DFT results

amorphous InGaZnO4, O atom (bonded to 1 In and 2 Ga; 3.95 Å from the defect) at an O vacancy (charge +2; the missing O was bonded to 2 In, 1 Ga and 1 Zn; nearest metals Ga at 2.2 Å, Zn at 2.4 Å, In at 2.4 Å, In at 3.0 Å and Zn at 3.4 Å) by r2SCAN meta-GGA (remark: not checked against measurements; a learned potential made the glass; without the cell's charged background, about 0.2 eV higher per unit of positive charge; with the core hole its sign may differ) => initial-state O 1s binding-energy shift (relative to its element's mean in the defect-free film) -0.09 eV, initial-state O 1s binding-energy shift (relative to the same atom without the defect) -0.02 eV